Task: estimate the detailed balance with unit sticking on r2SCAN+rVV10//rev-vdW-DF2 result for Mo(321) with adsorbed BH3 (remark: the same calculation in rev-vdW-DF2 missed its lab check on binding energies).
Answer: log10 of the desorption rate constant in s⁻¹ (200 °C) -16.8, log10 of the desorption rate constant in s⁻¹ (300 °C) -11.0 and log10 of the desorption rate constant in s⁻¹ (400 °C) -6.9

Q: What does detailed balance with unit sticking on optB88-vdW//rev-vdW-DF2 give for the Ru(0001) surface with adsorbed Ru(acac)3 (acac: acetylacetonate) (remark: the same calculation in rev-vdW-DF2 missed its lab check on binding energies; an adsorbed state has a lower form, perhaps behind a barrier)?
A: The log10 of the desorption rate constant in s⁻¹ (200 °C) is -10.4, the log10 of the desorption rate constant in s⁻¹ (300 °C) is -4.6 and the log10 of the desorption rate constant in s⁻¹ (400 °C) is -0.5.

Q: What does detailed balance with unit sticking on r2SCAN+rVV10//rev-vdW-DF2 give for SiI4 bound to the silicon-terminated (10-11) face of hexagonal-phase MoSi2 (remark: the same calculation in rev-vdW-DF2 missed its lab check on binding energies)?
A: The log10 of the desorption rate constant in s⁻¹ (200 °C) is 9.9, the log10 of the desorption rate constant in s⁻¹ (300 °C) is 11.0 and the log10 of the desorption rate constant in s⁻¹ (400 °C) is 11.8.

Task: estimate the detailed balance with unit sticking on rev-vdW-DF2 result for adsorbed Ti(CH3)Cl3 on Si–Ti-terminated C54-TiSi2(131) (lattice constants ordered a < b < c) (remark: this method missed its lab check on binding energies; some starts fell apart, so it may be short-lived).
Answer: log10 of the desorption rate constant in s⁻¹ (200 °C) -14.0, log10 of the desorption rate constant in s⁻¹ (300 °C) -8.4 and log10 of the desorption rate constant in s⁻¹ (400 °C) -4.4